With vdW-DF2, we obtain for MgBi2F12 [P-1, no. 2] a mean electron effective mass of 0.92 m_e.

Calculations on CuNiGaAl [P4mm] with DFT-HSE06 (remark: without LO-TO splitting) yield a highest zone-center phonon frequency of 318 cm-1.

With DFT-HSE06, we obtain for Ti2AgAl3 [R-3m] a formation energy of -0.31 eV/atom.

Calculations on In2C3N6 [R-3c] with DFT-PBEsol yield a calculated band gap of 2.15 eV.

With PET-OMAD-S+D3(BJ) (machine-learned potential), we obtain for MgBi4O8 [P-1] (-2% biaxial strain in the (001) plane) a lowest optical phonon at the zone centre (negative if imaginary) of 45.26 cm⁻¹.

With DFT-r2SCAN, we obtain for Y2Ni6B [Fm-3m, no. 225] a volume of 13.0 Å³/atom.

With DFT-r2SCAN, we obtain for ordered RuAl0.75In2.25 [P1, no. 1] (remark: without LO-TO splitting) a highest zone-center phonon frequency of 350 cm-1.

Calculations on SnPbCd2SeTe3 [Pm, no. 6] with DFT-PBEsol yield a calculated band gap of 0.52 eV.

Calculations on BaCu2GaS4 [I-42m, no. 121] with DFT-HSE06 yield a calculated band gap of 0.00 eV.

Calculations on K3TaSe3S [Cm, no. 8] with DFT-HSE06 yield a formation energy of -1.26 eV/atom.

Calculations on WMoN [Imma, no. 74] with PBEsol+DMFT yield a largest lasting moment of a d shell in the paramagnet of 0.055 μB, a largest instantaneous moment of a d shell of 1.733 μB and a mass enhancement of the quasiparticles of 1.087.

Calculations on ordered Cd0.5Hg0.25Zn0.25Se0.75S0.25 [Pmm2, no. 25] (under biaxial strain of +1.2% in the (001) plane) with DFT-PBEsol (remark: without LO-TO splitting) yield a highest zone-center phonon frequency of 263 cm-1.

With DFT-PBEsol, we obtain for NbMoRuPt [Pmmm, no. 47] a lowest optical phonon at the zone centre (negative if imaginary) of 122.1 cm⁻¹, an electron-phonon coupling constant λ of 0.515 and an electrons' mean free path at 300 K of 7.105 nm.

With PET-OMat-S (machine-learned potential), we obtain for Ti3Ag [Pm-3n] (-1% biaxial strain in the (001) plane) a lowest optical phonon at the zone centre (negative if imaginary) of 115.2 cm⁻¹.

With PET-OMat-S (machine-learned potential), we obtain for ordered Ge0.5Si0.5HfSb [P-4m2, no. 115] a formation energy of -0.45 eV/atom.

With DFT-HSE06, we obtain for MgSc2CSb [P4/mmm, no. 123] a volume of 17.9 Å³/atom.

Calculations on Ti2NbSi2 [P4/mbm, no. 127] (-3% [110] uniaxial strain) with DFT-HSE06 yield a density of states within about 0.2 eV of the Fermi level of 0.338 states/eV per atom, an energy relative to the unstrained cell of 12.88 meV/atom and a uniaxial stress, positive in tension of -9.080 GPa.

With HSE06+D3(BJ), we obtain for 1T-VS2 a lowest optical phonon at the zone centre (negative if imaginary) of 206.5 cm⁻¹.

Calculations on Ba2AgSb [R3m, no. 160] with DFT (LDA) yield a volume of 39.5 Å³/atom.

With DFT-HSE06, we obtain for MoVSe2Te2 [P3m1, no. 156] (remark: doubtful: it includes the strain energy of another functional's geometry) a formation energy of -0.58 eV/atom.

Calculations on Mg2ScPd3 [P4/mmm, no. 123] with HSE12 yield a density of states within about 0.2 eV of the Fermi level of 0.244 states/eV per atom.

With r²SCAN-L, we obtain for Sc2CS [R-3m, no. 166] a formation energy of -1.54 eV/atom.

With rMS-RPBEl, we obtain for ZrZn3 [P63/mmc, no. 194] a density of states within about 0.2 eV of the Fermi level of 0.407 states/eV per atom.

Calculations on LiScCuAl [F-43m] with HSE12s yield a lowest optical phonon at the zone centre (negative if imaginary) of 189.4 cm⁻¹.

Calculations on MnRhTe [F-43m, no. 216] with DFT-r2SCAN yield a formation energy of -0.46 eV/atom.

With DFT (LDA), we obtain for delafossite YCuO2 [R-3m, no. 166] (sheared by +3% between the [11-20] and [1-100] axes) an energy relative to the unstrained cell of 2.621 meV/atom and a shear stress of 1.851 GPa.

With rVV10, we obtain for ordered TiS1.5Se0.5 [P-3m1, no. 164] a density of states within about 0.4 eV of the Fermi level of 0.298 states/eV per atom, a shear modulus (Hill average) of 25.74 GPa, a Young's modulus (Hill average) of 63.68 GPa, an elastic constant C11 of 128.9 GPa, an elastic constant C12 of 29.32 GPa and an elastic constant C13 of 14.68 GPa.

With DFT-PBEsol, we obtain for NaLi5Br2I4 [Cmmm, no. 65] (remark: doubtful) a hole mass (harmonic mean over directions) of 0.873 m_e.

Calculations on HgZnTe2 [R3m] with DFT-HSE06 yield a volume of 32.1 Å³/atom.

With DFT-r2SCAN, we obtain for LaCaSi4 [I-4m2, no. 119] a density of states within about 0.2 eV of the Fermi level of 0.298 states/eV per atom, a Drude plasma energy (mean over directions) of 4.187 eV, a Drude plasma energy (in the basal plane) of 4.801 eV, a Drude plasma energy (along c) of 2.545 eV, a resistivity times mean free path, ρλ (mean over directions) of 21.08 10⁻¹⁶ Ω m² and a resistivity times mean free path, ρλ (in the basal plane) of 17.37 10⁻¹⁶ Ω m².

Calculations on TaIrNiZn [I-4m2] with DFT-PBEsol yield a lowest optical phonon at the zone centre (negative if imaginary) of 140.5 cm⁻¹.

Calculations on Pd [Fm-3m, no. 225] (ε_biax = +1.6% in the (110) plane, all other strains zero) with DFT-HSE06 yield a density of states within about 0.2 eV of the Fermi level of 1.566 states/eV per atom, a mean Fermi velocity of 3.615 10⁵ m/s, an energy relative to the unstrained cell of 8.449 meV/atom and a mean in-plane stress, positive in tension of 5.388 GPa.